DFT results

| Formula | Symmetry | Case | Theory | Remark | Surface energy [J/m2] |
|---|---|---|---|---|---|
| ScNbC<sub>2</sub>(11-20) surface | R-3m | t<sub>film</sub> = 9.6 Å | DFT-PBE | - | 2.85 |
| D022 zirconium trialuminide(1 0 0) surface | - | t<sub>film</sub> = 7.9 Å | DFT-PBEsol | doubtful: it includes the strain energy of another functional's geometry | 1.94 |
| α-MnS | Fm-3m | (001) surface, 20.4 Å film | revPBE | not the ground state; doubtful: it includes the strain energy of another functional's geometry | 0.20 |
| In<sub>4</sub>GaAs<sub>4</sub>Sb(11-20) surface | R3m | t<sub>film</sub> = 6.5 Å | DFT-PBE | doubtful: it includes the strain energy of another functional's geometry | 0.46 |